DFT results

PbBi2SnO6 (space group R-3, #148), neutral tin-on-bismuth antisite defect, calculated in a cell of 40 atoms; hybrid DFT (HSE06); calculated energy gap between occupied and unoccupied states: 0.000 eV
Y4Sb3Bi (space group Pm-3m, #221), tellurium replacing bismuth, 1/4 substitution; hybrid DFT (HSE06); calculated energy gap between occupied and unoccupied states: 0.000 eV
Sn2SiGe3 (space group P1), Bi substituting for Ge (site 3 of 6), 1 in 12; DFT (r2SCAN); calculated energy gap between occupied and unoccupied states: 0.000 eV
Sn6SiGe7 (space group R3m), Pb substituting for Sn (site 3 of 6), 16.7% Pb; r2SCAN+rVV10; calculated energy gap between occupied and unoccupied states: 0.000 eV